DD-r2SCAN predicts that N on the O site in monoclinic HfO2 in P2_1/c (3-fold Hf-coordinated O site, mean distance 2.08 Å, total magnetic moment 1 μB for q = +6 and 0 μB for q = +5, metastable configuration for q = +5) (remark: it has rearranged away from the named sites; an unsure charge correction; the host also self-traps holes; such barriers missed their lab check, and real ones can be far lower) has a classical capture barrier from the configuration-coordinate curves (hole capture at charge +5) of 0.14 eV and a Marcus capture barrier (hole capture at charge +5) of 0.14 eV.